Simulation summary

HSE06 gives Ga_Hf-V_O in HfZrO4 (hafnium zirconium oxide) (space group #7) (an ordered alloy, in its lowest form at each charge) (remark: not checked against measurements) a relaxation volume (charge -1, Fermi level at the valence band top) of 1.4 Å³, a relaxation volume (charge -1, Fermi level at the conduction band bottom) of -0.4 Å³, a slope of the formation energy with tensile biaxial strain in the (001) plane (charge -1, Fermi level at the valence band top) of 24 meV/% and a slope of the formation energy with tensile strain under uniaxial stress along [100] (charge -1, Fermi level at the valence band top) of 7 meV/%.